Relaxed structures from a DFT study of these cases:
- the Σ99 (771)[1-10] symmetric tilt grain boundary in fcc Cu; pulled along its normal at 0 K with the lateral lattice held, 66-site bicrystal 2.5 Å across at its narrowest with boundaries 12 Å apart
- a perfect crystal of fcc Cu; pulled normal to (771) at 0 K with the lateral lattice held and no shear, in its smallest cell

They can include metastable forms, forms that only their symmetry keeps from distorting, and reference structures, such as a clean host or a free molecule. Many lattices were held, and may come from another functional. Learned potentials proposed many of the starting structures, and made any amorphous part.

A periodic cell (66 Cu atoms), relaxed in r2SCAN with the lattice held, which leaves a tensile stress of 1.3 GPa along z:
66
Lattice="2.5334 0 0 -1.2667 12.6036 0 0 0 24.2517" pbc="T T T"
Cu 1.27 4.778 0.004
Cu 1.269 8.441 0.003
Cu 1.269 12.056 0.003
Cu 1.262 1.311 1.149
Cu 0.002 6.652 1.296
Cu 0.001 10.276 1.258
Cu 0 3.329 1.757
Cu 1.264 12.18 2.442
Cu 1.266 8.535 2.557
Cu 1.267 5.147 2.855
Cu 1.268 1.608 3.472
Cu -0.002 10.456 3.752
Cu 0 6.965 4.013
Cu 0 3.543 4.387
Cu 1.265 12.464 4.851
Cu 1.264 8.817 5.168
Cu 1.265 5.39 5.494
Cu 1.264 1.865 5.9
Cu -0.003 10.743 6.232
Cu -0.004 7.218 6.639
Cu -0.003 3.792 6.965
Cu -0.005 0.144 7.279
Cu 1.261 9.065 7.747
Cu 1.263 5.643 8.12
Cu 1.263 2.152 8.379
Cu -0.007 10.999 8.659
Cu -0.005 7.461 9.279
Cu -0.005 4.072 9.576
Cu -0.003 0.427 9.687
Cu 1.262 9.275 10.383
Cu 1.26 5.956 10.838
Cu 1.261 2.33 10.873
Cu -0.001 11.297 10.98
Cu -0.007 0.549 12.128
Cu -0.008 4.163 12.128
Cu -0.008 7.826 12.136
Cu -0.013 11.295 13.274
Cu 1.259 2.329 13.383
Cu 1.258 5.949 13.422
Cu 1.256 9.278 13.885
Cu -0.01 0.425 14.568
Cu -0.007 4.068 14.683
Cu -0.008 7.458 14.978
Cu -0.005 10.996 15.598
Cu 1.26 2.148 15.878
Cu 1.261 5.64 16.138
Cu 1.261 9.061 16.512
Cu -0.004 0.14 16.976
Cu -0.004 3.788 17.294
Cu -0.004 7.214 17.619
Cu -0.003 10.739 18.025
Cu 1.264 1.861 18.357
Cu 1.265 5.386 18.765
Cu 1.266 8.812 19.09
Cu 1.264 12.46 19.405
Cu 0 3.54 19.871
Cu 0.001 6.962 20.246
Cu 0.001 10.452 20.505
Cu 1.266 1.605 20.784
Cu 1.27 5.143 21.405
Cu 1.269 8.533 21.701
Cu 1.271 12.177 21.813
Cu 0.006 3.327 22.504
Cu 0.003 6.65 22.963
Cu 0.002 10.274 23
Cu 1.275 1.307 23.106

A periodic cell (66 Cu atoms), relaxed in r2SCAN with the lattice held, which leaves a tensile stress of 6.8 GPa along z:
66
Lattice="2.5334 0 0 -1.2667 12.6036 0 0 0 24.9793" pbc="T T T"
Cu 1.269 8.398 0.003
Cu 1.268 12.045 0.004
Cu 1.265 1.31 1.18
Cu 0.001 6.581 1.317
Cu 0 10.249 1.291
Cu 0.001 3.337 1.875
Cu 1.265 12.161 2.508
Cu 1.267 8.49 2.613
Cu 1.267 5.164 2.997
Cu 1.267 1.588 3.562
Cu -0.002 10.432 3.854
Cu 0 6.985 4.17
Cu 0 3.525 4.536
Cu 1.265 12.445 4.987
Cu 1.265 8.834 5.336
Cu 1.265 5.383 5.664
Cu 1.265 1.844 6.063
Cu -0.003 10.759 6.433
Cu -0.004 7.22 6.833
Cu -0.002 3.768 7.16
Cu -0.003 0.157 7.508
Cu 1.263 9.078 7.961
Cu 1.263 5.618 8.327
Cu 1.264 2.169 8.641
Cu -0.005 11.016 8.934
Cu -0.005 7.438 9.501
Cu -0.004 4.111 9.882
Cu -0.004 0.44 9.988
Cu 1.262 9.266 10.621
Cu 1.263 2.353 11.204
Cu 1.262 6.018 11.178
Cu -0.004 11.293 11.317
Cu -0.005 0.557 12.492
Cu -0.005 4.204 12.492
Cu -0.005 7.903 12.5
Cu -0.004 11.296 13.669
Cu 1.264 2.353 13.779
Cu 1.262 6.012 13.812
Cu 1.262 9.271 14.37
Cu -0.003 0.442 14.997
Cu -0.004 4.108 15.105
Cu -0.004 7.439 15.483
Cu -0.003 11.016 16.053
Cu 1.265 2.169 16.345
Cu 1.263 5.619 16.657
Cu 1.264 9.076 17.026
Cu -0.001 0.157 17.478
Cu -0.001 3.77 17.825
Cu -0.002 7.219 18.153
Cu -0.002 10.758 18.554
Cu 1.266 1.843 18.922
Cu 1.267 5.383 19.322
Cu 1.266 8.831 19.651
Cu 1.266 12.445 19.998
Cu 0.001 3.525 20.449
Cu 0 6.982 20.819
Cu 0 10.433 21.13
Cu 1.268 1.586 21.423
Cu 1.269 5.161 21.994
Cu 1.268 8.495 22.37
Cu 1.268 12.16 22.478
Cu 0.003 3.328 23.102
Cu 0.002 6.591 23.662
Cu 0.001 10.249 23.696
Cu 1.269 1.306 23.807
Cu 1.27 4.697 24.971

A periodic cell (66 Cu atoms), relaxed in r2SCAN with the lattice held, which leaves a tensile stress of 10.5 GPa along z:
66
Lattice="2.5334 0 0 -1.2667 12.6036 0 0 0 25.7068" pbc="T T T"
Cu 1.268 8.329 0.003
Cu 1.268 12.042 0.004
Cu 1.265 1.332 1.207
Cu 0.001 6.466 1.318
Cu -0.001 10.209 1.313
Cu 0 3.37 2.016
Cu 1.265 8.406 2.638
Cu 1.264 12.14 2.555
Cu 1.265 5.223 3.171
Cu 1.263 1.563 3.645
Cu -0.004 10.384 3.93
Cu -0.003 7.054 4.365
Cu -0.004 3.509 4.675
Cu 1.262 12.412 5.1
Cu 1.262 8.896 5.544
Cu 1.262 5.382 5.834
Cu 1.261 1.802 6.203
Cu -0.005 10.816 6.652
Cu -0.005 7.232 7.031
Cu -0.005 3.72 7.319
Cu -0.006 0.206 7.755
Cu 1.261 9.11 8.182
Cu 1.262 5.564 8.503
Cu 1.262 2.228 8.928
Cu -0.006 11.055 9.211
Cu -0.004 7.399 9.691
Cu -0.005 4.199 10.219
Cu -0.005 0.475 10.302
Cu 1.262 9.255 10.837
Cu 1.264 2.402 11.549
Cu 1.263 6.138 11.532
Cu -0.004 11.287 11.649
Cu -0.003 8.052 12.848
Cu 0 0.569 12.857
Cu 0 4.282 12.856
Cu 0.002 11.28 14.06
Cu 1.269 2.402 14.166
Cu 1.267 6.144 14.173
Cu 1.268 9.243 14.869
Cu 0.004 0.471 15.409
Cu 0.003 4.204 15.492
Cu 0.003 7.39 16.024
Cu 0.005 11.048 16.498
Cu 1.272 2.227 16.783
Cu 1.271 5.559 17.217
Cu 1.272 9.103 17.529
Cu 0.006 0.2 17.954
Cu 0.006 3.716 18.396
Cu 0.006 7.23 18.686
Cu 0.006 10.81 19.057
Cu 1.273 1.796 19.505
Cu 1.273 5.379 19.883
Cu 1.273 8.891 20.172
Cu 1.274 12.406 20.608
Cu 0.007 3.503 21.035
Cu 0.006 7.049 21.355
Cu 0.006 10.384 21.781
Cu 1.274 1.556 22.064
Cu 1.272 5.214 22.542
Cu 1.272 8.413 23.072
Cu 1.272 12.136 23.156
Cu 0.006 3.358 23.689
Cu 0.005 6.473 24.385
Cu 0.003 10.21 24.402
Cu 1.272 1.325 24.502
Cu 1.27 4.558 25.701

A periodic cell (66 Cu atoms), relaxed in r2SCAN with the lattice held, which leaves a tensile stress of 9.9 GPa along z:
66
Lattice="2.5334 0 0 -1.2667 12.6036 0 0 0 26.4344" pbc="T T T"
Cu 1.268 3.857 0.002
Cu 1.266 7.871 0.002
Cu 1.265 11.865 0.003
Cu 1.269 1.255 1.219
Cu 0.001 5.88 1.273
Cu 0 9.872 1.262
Cu 0.004 3.312 2.231
Cu 1.268 7.901 2.533
Cu 1.27 11.886 2.498
Cu 1.269 5.296 3.451
Cu 1.271 1.336 3.669
Cu 0.004 9.935 3.789
Cu 0.002 7.269 4.679
Cu 0.003 3.351 4.785
Cu 1.271 11.985 4.997
Cu 1.27 9.224 5.9
Cu 1.27 5.327 5.995
Cu 1.27 1.412 6.158
Cu 0.004 11.201 7.065
Cu 0.005 7.289 7.225
Cu 0.004 3.392 7.32
Cu 0.002 0.627 8.225
Cu 1.271 9.263 8.436
Cu 1.272 5.344 8.541
Cu 1.27 2.677 9.43
Cu 0.003 11.277 9.554
Cu 0.005 7.315 9.769
Cu 0.005 0.725 10.724
Cu 0.005 4.711 10.687
Cu 1.271 9.298 10.99
Cu 1.271 6.732 11.949
Cu 1.273 2.739 11.958
Cu 0.005 11.354 12.003
Cu 0.006 0.746 13.219
Cu 0.005 4.74 13.219
Cu 0.003 8.756 13.22
Cu 0.001 11.355 14.436
Cu 1.272 2.738 14.479
Cu 1.27 6.731 14.491
Cu 1.267 9.299 15.449
Cu 0.002 0.724 15.715
Cu 0.003 4.709 15.751
Cu 0.002 7.315 16.669
Cu 0.001 11.276 16.886
Cu 1.267 2.676 17.007
Cu 1.269 5.342 17.897
Cu 1.268 9.262 18.002
Cu 0 0.626 18.214
Cu 0.001 3.388 19.117
Cu 0.001 7.286 19.213
Cu 0.001 11.201 19.375
Cu 1.267 1.409 20.282
Cu 1.266 5.325 20.442
Cu 1.266 9.221 20.538
Cu 1.268 11.984 21.443
Cu 0 3.35 21.653
Cu -0.002 7.267 21.758
Cu 0.001 9.934 22.648
Cu 1.268 1.336 22.771
Cu 1.266 5.295 22.986
Cu 1.266 7.9 23.904
Cu 1.266 11.886 23.942
Cu 0 3.312 24.207
Cu 1.265 1.256 25.221
Cu 0 5.879 25.165
Cu -0.002 9.871 25.176

A periodic cell (66 Cu atoms), relaxed in r2SCAN with the lattice held, which leaves a tensile stress of 14.1 GPa along z:
66
Lattice="2.5334 0 0 -1.2667 12.6036 0 0 0 27.1619" pbc="T T T"
Cu 1.273 3.724 0.001
Cu 1.273 7.759 0.001
Cu 1.275 11.778 0.001
Cu 1.28 1.172 1.249
Cu 0.006 5.754 1.3
Cu 0.007 9.772 1.283
Cu 0.011 3.239 2.31
Cu 1.277 11.796 2.546
Cu 1.273 7.786 2.584
Cu 1.275 5.25 3.566
Cu 1.276 1.259 3.753
Cu 0.007 9.824 3.857
Cu 0.007 7.265 4.826
Cu 0.006 3.292 4.921
Cu 1.272 11.878 5.092
Cu 1.275 9.273 6.077
Cu 1.273 5.302 6.163
Cu 1.271 1.32 6.295
Cu 0.008 11.291 7.287
Cu 0.006 7.309 7.419
Cu 0.005 3.338 7.505
Cu 0.006 0.733 8.49
Cu 1.272 9.319 8.661
Cu 1.273 5.345 8.756
Cu 1.274 2.786 9.726
Cu 0.004 11.351 9.829
Cu 0.005 7.36 10.016
Cu 0.007 0.814 11.036
Cu 0.009 4.826 10.999
Cu 1.272 9.372 11.272
Cu 1.274 2.839 12.299
Cu 1.274 6.857 12.282
Cu 0.008 11.439 12.333
Cu 0.007 0.833 13.581
Cu 0.006 4.851 13.581
Cu 0.007 8.888 13.582
Cu 0 11.439 14.83
Cu 1.272 2.839 14.864
Cu 1.273 6.857 14.881
Cu 1.269 9.372 15.892
Cu 0.002 0.814 16.127
Cu 0.006 4.826 16.164
Cu 0.003 7.36 17.147
Cu 0.003 11.351 17.335
Cu 1.271 2.786 17.437
Cu 1.271 5.344 18.407
Cu 1.271 9.318 18.502
Cu 0.006 0.733 18.673
Cu 0.003 3.337 19.658
Cu 0.005 7.308 19.744
Cu 0.007 11.291 19.876
Cu 1.271 1.32 20.868
Cu 1.272 5.301 21
Cu 1.273 9.273 21.086
Cu 1.272 11.878 22.071
Cu 0.006 3.292 22.242
Cu 0.006 7.265 22.337
Cu 0.005 9.824 23.306
Cu 1.274 1.259 23.41
Cu 1.273 5.25 23.598
Cu 1.271 7.786 24.579
Cu 1.272 11.796 24.617
Cu 0.008 3.238 24.853
Cu 1.273 1.172 25.915
Cu 0.004 5.755 25.863
Cu 0.006 9.772 25.88

A periodic cell (66 Cu atoms), relaxed in r2SCAN with the lattice held, which leaves a tensile stress of 17.7 GPa along z:
66
Lattice="2.5334 0 0 -1.2667 12.6036 0 0 0 27.8895" pbc="T T T"
Cu 1.265 3.682 -0.001
Cu 1.271 11.739 -0.003
Cu 1.279 1.131 1.281
Cu -0.002 5.711 1.332
Cu 0.005 9.728 1.309
Cu 0.008 3.211 2.38
Cu 1.267 7.74 2.644
Cu 1.275 11.757 2.606
Cu 1.272 5.23 3.669
Cu 1.267 1.229 3.844
Cu 0.002 9.782 3.943
Cu 0.007 7.257 4.959
Cu 0 3.271 5.055
Cu 1.265 11.838 5.212
Cu 1.273 9.281 6.241
Cu 1.269 5.294 6.328
Cu 1.269 1.293 6.448
Cu 0.006 11.311 7.491
Cu 0.002 7.313 7.612
Cu 0.001 3.325 7.7
Cu 0.006 0.768 8.726
Cu 1.268 9.335 8.885
Cu 1.268 5.35 8.983
Cu 1.274 2.827 9.995
Cu 0.002 11.38 10.094
Cu 0.002 7.38 10.273
Cu 0.003 0.853 11.332
Cu 0.006 4.87 11.298
Cu 1.269 9.401 11.563
Cu 1.271 2.881 12.63
Cu 1.274 6.904 12.611
Cu 0.003 11.482 12.658
Cu 0.002 0.871 13.942
Cu 0.007 4.895 13.943
Cu 0.01 8.929 13.946
Cu -0.006 11.476 15.224
Cu 1.274 2.881 15.255
Cu 1.278 6.901 15.276
Cu 1.265 9.399 16.325
Cu 0.002 0.853 16.55
Cu 0.01 4.87 16.586
Cu 0.003 7.379 17.613
Cu 0.006 11.38 17.79
Cu 1.274 2.827 17.887
Cu 1.271 5.351 18.902
Cu 1.274 9.337 18.999
Cu 0.008 0.77 19.158
Cu 0.001 3.328 20.186
Cu 0.009 7.316 20.273
Cu 0.011 11.317 20.393
Cu 1.268 1.296 21.437
Cu 1.275 5.296 21.557
Cu 1.278 9.286 21.644
Cu 1.272 11.841 22.673
Cu 0.009 3.273 22.83
Cu 0.01 7.26 22.928
Cu 0.007 9.784 23.941
Cu 1.28 1.232 24.041
Cu 1.274 5.232 24.217
Cu 1.27 7.741 25.242
Cu 1.275 11.76 25.279
Cu 0.007 3.213 25.507
Cu 1.273 1.133 26.604
Cu -0.001 5.709 26.555
Cu 0.004 9.729 26.573
Cu 1.267 7.715 27.886

A periodic cell (66 Cu atoms), relaxed in r2SCAN with the lattice held, which leaves a tensile stress of 20.5 GPa along z:
66
Lattice="2.5334 0 0 -1.2667 12.6036 0 0 0 28.617" pbc="T T T"
Cu 1.263 3.678 0.002
Cu 1.269 7.698 -0.003
Cu 1.273 11.722 -0.003
Cu 1.276 1.107 1.319
Cu 0.004 9.71 1.341
Cu -0.002 5.688 1.367
Cu 0.008 3.189 2.452
Cu 1.266 7.716 2.708
Cu 1.272 11.739 2.671
Cu 1.275 5.216 3.77
Cu 1.272 1.213 3.944
Cu 0.001 9.762 4.039
Cu 0.009 7.253 5.09
Cu 0.006 3.26 5.196
Cu 1.269 11.82 5.34
Cu 1.277 9.287 6.402
Cu 1.273 5.289 6.496
Cu 1.27 1.275 6.612
Cu 0.011 11.33 7.692
Cu 0.007 7.315 7.808
Cu 0.005 3.317 7.902
Cu 0.012 0.786 8.966
Cu 1.275 9.345 9.109
Cu 1.272 5.352 9.216
Cu 1.28 2.844 10.266
Cu 0.008 11.39 10.362
Cu 0.006 7.391 10.535
Cu 0.009 0.868 11.633
Cu 0.015 4.89 11.597
Cu 1.272 9.417 11.853
Cu 1.284 6.918 12.939
Cu 1.278 2.897 12.962
Cu 0.006 11.5 12.984
Cu 0.007 0.886 14.307
Cu 0.013 4.909 14.308
Cu 0.018 8.927 14.31
Cu 0.003 11.5 15.63
Cu 1.277 2.897 15.652
Cu 1.284 6.918 15.677
Cu 1.272 9.418 16.762
Cu 0.009 0.868 16.981
Cu 0.014 4.891 17.018
Cu 0.006 7.391 18.081
Cu 1.28 2.845 18.348
Cu 0.009 11.392 18.253
Cu 1.272 5.352 19.399
Cu 1.276 9.346 19.505
Cu 0.014 0.787 19.649
Cu 0.004 3.318 20.712
Cu 0.008 7.316 20.806
Cu 0.013 11.332 20.922
Cu 1.271 1.277 22.002
Cu 1.274 5.291 22.118
Cu 1.278 9.29 22.211
Cu 1.271 11.822 23.275
Cu 0.008 3.261 23.419
Cu 0.009 7.254 23.524
Cu 0.002 9.763 24.575
Cu 1.275 1.214 24.671
Cu 1.276 5.216 24.845
Cu 1.266 7.715 25.906
Cu 1.273 11.739 25.942
Cu 0.011 3.189 26.162
Cu -0.003 5.687 27.248
Cu 1.277 1.107 27.292
Cu 0.004 9.71 27.27

A periodic cell (66 Cu atoms), relaxed in r2SCAN with the lattice held, which leaves a tensile stress of 21.6 GPa along z:
66
Lattice="2.5334 0 0 -1.2667 12.6036 0 0 0 28.9808" pbc="T T T"
Cu 1.284 1.08 1.344
Cu 0.004 5.688 1.391
Cu 0.01 9.698 1.356
Cu 0.019 3.179 2.48
Cu 1.274 7.709 2.744
Cu 1.281 11.722 2.706
Cu 1.285 5.207 3.819
Cu 1.283 1.208 3.988
Cu 0.01 9.753 4.087
Cu 0.019 7.249 5.153
Cu 0.016 3.254 5.262
Cu 1.278 11.813 5.403
Cu 1.287 9.288 6.48
Cu 1.283 5.288 6.577
Cu 1.279 1.271 6.689
Cu 0.02 11.334 7.789
Cu 0.016 7.318 7.901
Cu 0.012 3.318 7.999
Cu 0.02 0.792 9.077
Cu 1.282 9.351 9.217
Cu 1.278 5.357 9.326
Cu 1.287 2.853 10.392
Cu 0.014 11.399 10.491
Cu 0.01 7.399 10.661
Cu 0.02 4.898 11.736
Cu 0.013 0.885 11.774
Cu 1.275 9.429 11.997
Cu 1.28 2.912 13.124
Cu 1.286 6.919 13.09
Cu 0.007 11.528 13.136
Cu 0.007 0.902 14.485
Cu 0.012 4.918 14.485
Cu 0.017 8.894 14.484
Cu 1.274 2.914 15.846
Cu 0.001 11.531 15.836
Cu 1.281 6.92 15.881
Cu 1.267 9.43 16.97
Cu 0.003 0.89 17.197
Cu 0.01 4.899 17.235
Cu -0.001 7.402 18.31
Cu 0.001 11.401 18.479
Cu 1.273 2.859 18.578
Cu 1.264 5.361 19.645
Cu 1.267 9.356 19.753
Cu 0.004 0.797 19.893
Cu -0.004 3.321 20.971
Cu 0 7.321 21.068
Cu 0.004 11.338 21.18
Cu 1.262 1.277 22.28
Cu 1.267 5.291 22.393
Cu 1.271 9.292 22.49
Cu 1.262 11.819 23.567
Cu 0.001 3.259 23.709
Cu 0.005 7.253 23.817
Cu -0.004 9.757 24.883
Cu 1.268 1.21 24.981
Cu 1.273 5.211 25.151
Cu 1.264 7.711 26.228
Cu 1.27 11.726 26.264
Cu 0.008 3.18 26.487
Cu 1.276 1.083 27.626
Cu -0.002 5.689 27.581
Cu 0.005 9.7 27.614
Cu 1.267 3.716 28.975
Cu 1.273 7.693 28.976
Cu 1.278 11.709 28.975

A periodic cell (66 Cu atoms), relaxed in r2SCAN with the lattice held, which leaves a tensile stress of 22.0 GPa along z:
66
Lattice="2.5334 0 0 -1.2667 12.6036 0 0 0 29.1627" pbc="T T T"
Cu 1.262 3.733 0
Cu 1.275 1.067 1.356
Cu -0.003 5.691 1.403
Cu 0.003 9.695 1.365
Cu 0.009 3.176 2.495
Cu 1.272 11.719 2.725
Cu 1.266 7.711 2.762
Cu 1.276 5.21 3.845
Cu 1.273 1.211 4.011
Cu 0.002 9.757 4.113
Cu 0.01 7.255 5.185
Cu 0.007 3.262 5.295
Cu 1.271 11.824 5.435
Cu 1.279 9.298 6.519
Cu 1.275 5.295 6.619
Cu 1.273 1.284 6.73
Cu 0.013 11.347 7.837
Cu 0.01 7.33 7.947
Cu 0.007 3.328 8.049
Cu 0.015 0.807 9.132
Cu 1.277 9.366 9.271
Cu 1.274 5.372 9.383
Cu 1.283 2.871 10.455
Cu 0.01 11.41 10.554
Cu 0.008 7.41 10.723
Cu 0.011 0.905 11.842
Cu 0.018 4.906 11.807
Cu 1.273 9.439 12.07
Cu 1.279 2.923 13.207
Cu 1.286 6.92 13.165
Cu 0.007 11.551 13.204
Cu 0.01 0.909 14.576
Cu 0.014 4.923 14.576
Cu 0.019 8.865 14.576
Cu 1.279 2.92 15.945
Cu 0.006 11.548 15.945
Cu 1.285 6.919 15.988
Cu 1.272 9.435 17.082
Cu 0.01 0.899 17.308
Cu 0.016 4.902 17.346
Cu 0.005 7.403 18.429
Cu 0.008 11.403 18.596
Cu 1.28 2.861 18.696
Cu 1.271 5.36 19.769
Cu 1.274 9.354 19.879
Cu 0.012 0.796 20.017
Cu 0.003 3.318 21.103
Cu 0.006 7.318 21.202
Cu 0.01 11.335 21.311
Cu 1.269 1.268 22.42
Cu 1.273 5.287 22.532
Cu 1.276 9.286 22.63
Cu 1.268 11.807 23.714
Cu 0.006 3.25 23.852
Cu 0.009 7.245 23.965
Cu 0 9.743 25.036
Cu 1.272 1.202 25.135
Cu 1.276 5.201 25.306
Cu 1.265 7.704 26.39
Cu 1.271 11.707 26.422
Cu 0.009 3.17 26.647
Cu -0.004 5.686 27.75
Cu 1.276 1.059 27.785
Cu 0.003 9.688 27.786
Cu 1.268 7.69 29.157
Cu 1.273 11.701 29.155

A periodic cell (66 Cu atoms), relaxed in PBEsol with the lattice held, which leaves a tensile stress of 1.3 GPa along z:
66
Lattice="2.5238 0 0 -1.2619 12.5558 0 0 0 24.1597" pbc="T T T"
Cu 1.265 4.761 0
Cu 1.265 8.411 -0.001
Cu 1.265 12.012 -0.001
Cu 1.262 1.305 1.142
Cu 0.001 10.238 1.249
Cu 0.002 6.627 1.287
Cu 0.002 3.316 1.737
Cu 1.261 12.134 2.43
Cu 1.262 8.503 2.543
Cu 1.263 5.124 2.839
Cu 1.262 1.6 3.458
Cu -0.001 10.415 3.734
Cu 0 6.936 3.992
Cu -0.001 3.528 4.365
Cu 1.261 12.415 4.83
Cu 1.26 8.781 5.144
Cu 1.26 5.367 5.469
Cu 1.259 1.856 5.875
Cu -0.003 10.699 6.204
Cu -0.004 7.189 6.609
Cu -0.003 3.775 6.934
Cu -0.004 0.14 7.248
Cu 1.257 9.028 7.714
Cu 1.257 5.62 8.085
Cu 1.258 2.14 8.344
Cu -0.006 10.955 8.621
Cu -0.006 7.432 9.24
Cu -0.005 4.052 9.535
Cu -0.004 0.421 9.648
Cu 1.256 9.24 10.341
Cu 1.256 2.318 10.829
Cu 1.255 5.928 10.791
Cu -0.002 11.251 10.937
Cu -0.008 0.544 12.079
Cu -0.008 4.145 12.079
Cu -0.008 7.794 12.077
Cu -0.013 11.251 13.222
Cu 1.254 2.318 13.329
Cu 1.254 5.929 13.366
Cu 1.251 9.239 13.814
Cu -0.009 0.422 14.51
Cu -0.007 4.053 14.623
Cu -0.008 7.432 14.918
Cu -0.005 10.956 15.537
Cu 1.256 2.141 15.813
Cu 1.256 5.62 16.072
Cu 1.257 9.028 16.444
Cu -0.003 0.141 16.91
Cu -0.004 3.775 17.224
Cu -0.004 7.19 17.549
Cu -0.002 10.7 17.954
Cu 1.26 1.857 18.283
Cu 1.26 5.368 18.689
Cu 1.261 8.781 19.014
Cu 1.26 12.415 19.329
Cu 0 3.528 19.793
Cu 0.001 6.937 20.165
Cu 0 10.416 20.425
Cu 1.261 1.601 20.701
Cu 1.265 5.125 21.318
Cu 1.264 8.503 21.616
Cu 1.265 12.135 21.728
Cu 0.005 3.317 22.422
Cu 0.003 6.626 22.872
Cu 0.003 10.238 22.909
Cu 1.268 1.306 23.017

A periodic cell (66 Cu atoms), relaxed in PBEsol with the lattice held, which leaves a tensile stress of 6.9 GPa along z:
66
Lattice="2.5238 0 0 -1.2619 12.5558 0 0 0 24.8845" pbc="T T T"
Cu 1.259 4.67 -0.002
Cu 1.258 8.37 0.001
Cu 1.258 12.009 0.001
Cu 1.258 1.316 1.172
Cu -0.003 6.559 1.308
Cu -0.004 10.216 1.283
Cu -0.003 3.33 1.871
Cu 1.258 12.124 2.494
Cu 1.258 8.463 2.598
Cu 1.258 5.153 2.987
Cu 1.257 1.585 3.549
Cu -0.005 10.399 3.835
Cu -0.005 6.966 4.154
Cu -0.005 3.517 4.516
Cu 1.255 12.404 4.966
Cu 1.256 8.807 5.314
Cu 1.255 5.366 5.641
Cu 1.255 1.84 6.039
Cu -0.008 10.725 6.404
Cu -0.008 7.198 6.804
Cu -0.008 3.756 7.13
Cu -0.008 0.162 7.478
Cu 1.252 9.049 7.927
Cu 1.253 5.597 8.291
Cu 1.253 2.165 8.608
Cu -0.01 10.98 8.894
Cu -0.01 7.412 9.457
Cu -0.01 4.1 9.845
Cu -0.01 0.441 9.95
Cu 1.251 9.234 10.572
Cu 1.251 6.004 11.134
Cu 1.252 2.347 11.162
Cu -0.01 11.248 11.272
Cu -0.011 0.555 12.443
Cu -0.011 4.194 12.443
Cu -0.012 7.893 12.442
Cu -0.01 11.246 13.613
Cu 1.252 2.347 13.725
Cu 1.251 6.004 13.752
Cu 1.251 9.233 14.314
Cu -0.01 0.439 14.936
Cu -0.01 4.1 15.041
Cu -0.011 7.411 15.43
Cu -0.01 10.978 15.991
Cu 1.253 2.164 16.278
Cu 1.252 5.597 16.597
Cu 1.252 9.047 16.96
Cu -0.009 0.16 17.408
Cu -0.008 3.756 17.756
Cu -0.009 7.197 18.084
Cu -0.009 10.723 18.482
Cu 1.254 1.839 18.846
Cu 1.255 5.365 19.246
Cu 1.254 8.807 19.574
Cu 1.254 12.402 19.92
Cu -0.006 3.515 20.369
Cu -0.006 6.965 20.734
Cu -0.006 10.399 21.05
Cu 1.256 1.584 21.337
Cu 1.257 5.15 21.899
Cu 1.257 8.465 22.287
Cu 1.257 12.123 22.392
Cu -0.004 3.327 23.013
Cu -0.003 6.561 23.575
Cu -0.004 10.217 23.604
Cu 1.258 1.315 23.714

A periodic cell (66 Cu atoms), relaxed in PBEsol with the lattice held, which leaves a tensile stress of 10.7 GPa along z:
66
Lattice="2.5238 0 0 -1.2619 12.5558 0 0 0 25.6093" pbc="T T T"
Cu 1.258 4.497 0.012
Cu 1.256 8.281 -0.001
Cu 1.254 1.326 1.198
Cu -0.006 6.425 1.314
Cu -0.006 10.163 1.298
Cu -0.006 3.34 2.022
Cu 1.255 12.089 2.538
Cu 1.255 8.368 2.622
Cu 1.255 5.19 3.162
Cu 1.255 1.545 3.632
Cu -0.008 10.341 3.904
Cu -0.008 7.019 4.342
Cu -0.008 3.482 4.66
Cu 1.254 12.356 5.078
Cu 1.253 8.859 5.512
Cu 1.254 5.352 5.807
Cu 1.253 1.783 6.181
Cu -0.009 10.769 6.622
Cu -0.009 7.202 6.991
Cu -0.01 3.695 7.287
Cu -0.01 0.197 7.726
Cu 1.252 9.07 8.142
Cu 1.252 5.536 8.456
Cu 1.251 2.214 8.897
Cu -0.01 11.007 9.172
Cu -0.013 7.362 9.637
Cu -0.012 4.192 10.179
Cu -0.013 0.465 10.264
Cu 1.247 9.207 10.785
Cu 1.25 2.395 11.501
Cu 1.249 6.137 11.491
Cu -0.016 11.228 11.605
Cu -0.011 0.562 12.802
Cu -0.011 4.276 12.8
Cu -0.013 8.059 12.803
Cu -0.007 11.229 14.002
Cu 1.252 2.396 14.103
Cu 1.249 6.138 14.11
Cu 1.251 9.208 14.821
Cu -0.01 0.468 15.341
Cu -0.011 4.195 15.421
Cu -0.011 7.36 15.967
Cu -0.012 11.012 16.434
Cu 1.252 2.22 16.706
Cu 1.252 5.533 17.15
Cu 1.251 9.074 17.461
Cu -0.01 0.204 17.881
Cu -0.009 3.694 18.32
Cu -0.01 7.204 18.61
Cu -0.009 10.775 18.983
Cu 1.253 1.785 19.43
Cu 1.254 5.356 19.797
Cu 1.254 8.864 20.089
Cu 1.254 12.357 20.532
Cu -0.007 3.487 20.949
Cu -0.007 7.025 21.257
Cu -0.007 10.339 21.704
Cu 1.256 1.551 21.978
Cu 1.256 5.201 22.441
Cu 1.257 8.359 22.989
Cu 1.256 12.093 23.069
Cu -0.005 3.357 23.594
Cu -0.005 6.413 24.304
Cu -0.006 10.161 24.305
Cu 1.257 1.332 24.409
Cu 1.255 11.995 25.606
